Calculated properties

At the r²SCAN+rVV10 level, O_ad on free-standing ML 2H-WS2 at 4% tensile biaxial strain (remark: not checked against measurements) shows a binding energy of the free neutral atom to the sheet (positive if bound) of 3.36 eV.
According to ωB97M-V//ωB97X-D3(BJ), the breakup of the free negative ion PdOCl⁻ into PdCl⁻ and O fragments (remark: not checked against measurements) has a 0 K dissociation energy of 3.58 eV.
According to ωB97M-V/SMD//B3LYP-D4, the second transition state in the aqueous cleavage of the Si-O bond of Si(OSiH3)2F-OSiH3 (a cluster model of SiO2) by acid hydrolysis with H3O⁺ (3 further explicit waters, etchant at 1 mol/L, associative path; at this point: Si-O breaks and 2 H transfers) has a Wiberg bond index of the Si–O bond to the leaving group of 0.19, a partial charge on the central Si from IAO population analysis of 1.98 e and an IAO atomic charge on the departing O atom of -0.87 e.
At the RPBE//rev-vdW-DF2 level, the reaction Ti(CH3CH(CH3)O)3(NH3)* → Ti(CH3CH(CH3)OH)(CH3CH(CH3)O)2(NH2)* on N/Ti-terminated TiN(100) shows an activation energy from the adsorbed reactant of 0.86 eV.
According to r²SCAN+rVV10, the (11-20)-plane 180° domain wall of wz-Al0.917Mg0.042Hf0.042N (a-plane (armchair) inversion domain boundary, one random occupation of 240 lattice sites) has an a_single-domain of 3.134 Å and a single-domain lattice constant c of 4.996 Å.
At the DFT-LDA level, wurtzite-structure Al0.75Sc0.25N with 18.8% cation-site occupancy by zirconium and 6.25% charge-compensating metal-site vacancies (σ = 0, monodomain, single SQS configuration, Al24Sc12Zr9N48) (remark: not checked against measurements) shows an elastic constant C11 of 265 GPa, an elastic constant C12 of 171 GPa, an elastic constant C13 of 139 GPa, an elastic constant C33 of 160 GPa and an elastic constant C44 of 117 GPa.
At the RPBE-D3//r²SCAN+rVV10 level, MoF6 adsorption on fluorinated monoclinic HfO2(001), bridging F coverage 7.6 nm⁻² (coverage 0.95 per nm², reacted: split into MoF5 (on Hf and O) and F (on Hf), 1 Mo-F bond opened) (remark: not checked against measurements; one of several forms of this termination; the surface is metastable, as it has a lower form; other products may be lower) shows a reactive adsorption energy from the gas (negative if exothermic) of -1.19 eV.
According to r²SCAN, carbon in Fd-3m (shear plane (110), shear direction [001], remaining stresses zero) (remark: this method missed its lab check) has an ideal shear strength (ISS) taken as the first peak in true stress of 89.3 GPa and an ideal-strength-to-shear-modulus ratio of 0.151.